Task: estimate the r2SCAN result for a hexagonal-diamond Ge(112̄0) slab (No. 194) (12.0 Å film, hydrogen-capped).
Answer: computed smallest direct gap 1.270 eV

Q: What does PET-MAD-S 1.6 (machine-learned potential) give for an I substitutional on Se (site 3 of 3) in Ta₂SSe₃ (No. 156) (1 in 12) (remark: doubtful: it includes the strain energy of another functional's geometry)?
A: The substitution energy E_sub is 0.4 eV.

Task: estimate the HSE06+D3(BJ) result for a 2H delafossite GaCuO₂(101̄0) slab (13.1 Å film).
Answer: computed VBM–CBM gap 1.9 eV
When bulk GaCuO2 (phase not stated) is measured, the optical gap is 3.6 eV (direct absorption edge, at F and L points).

Q: What does r2SCAN give for Ga₂PSb (No. 156)?
A: The average DOS within approximately ±0.4 eV of the Fermi level is 0.042 states/eV per atom.

Task: estimate the PBEsol result for a half-Heusler HfNiSi(110) slab (10.1 Å film).
Answer: average nearest-neighbour interatomic distance 2.412 Å, film thickness measured between the outermost atomic centers 8.190 Å and minimum distance between any two atoms 2.344 Å

Q: What does PBE give for HfVO4 (Cmmm)?
A: The atomic volume is 11 Å3/atom.

Task: estimate the LDA result for the (100) surface of In3N2As (Imm2) (3.7 Å film).
Answer: computed smallest direct gap 1.818 eV

Q: What does PBE+D3(BJ) give for a freestanding sheet of NbWSe₄ (No. 12) (2 layers)?
A: The cleavage energy is 0.6 J/m^2.

Task: estimate the PBEsol result for a MnP-type NiGe(010) slab (5.2 Å film).
Answer: work function 4.6 eV

Q: What does PBE+D3(BJ) give for a Br substitutional on Se (next to 3 Ti) in TiSnSe₄ (No. 164) (1 in 16)?
A: The average DOS within approximately ±0.4 eV of the Fermi level is 0.307 states/eV per atom.

Q: What does PBE give for the (11-20) surface of In2PSb (R-3m) (6.0 Å film)?
A: The work function is 4.1 eV.

Task: estimate the PBE result for an InTe(101) slab (No. 140) (5.4 Å film).
Answer: EA 4.1 eV